Computed values

Within r²SCAN+rVV10//rev-vdW-DF2, the reaction Mo(acac)3(g) + 3 BH3(g) → Mo(s) + 3 BH2OC(CH3)(CHC(CH3)(O))(g) + 3/2 H2(g) (acac: acetylacetonate) (remark: this method missed its lab check, putting depositions too far uphill) is found to have a reaction energy (electronic) of -4.38 eV, a reaction free energy at 200 °C with each gas at 1 bar of -4.48 eV, a reaction free energy at 300 °C with each gas at 1 bar of -4.52 eV and a reaction free energy at 400 °C with each gas at 1 bar of -4.55 eV.

the reaction TiI4(g) + 3/2 Si2H6(g) → TiSi2(s) + SiI4(g) + 9/2 H2(g) was studied in rev-vdW-DF2 (remark: this method missed its lab check, putting depositions too far uphill), where its reaction energy (electronic) equals -0.42 eV, its reaction free energy at 200 °C with each gas at 1 bar equals -1.85 eV, its reaction free energy at 300 °C with each gas at 1 bar equals -2.11 eV and its reaction free energy at 400 °C with each gas at 1 bar equals -2.37 eV.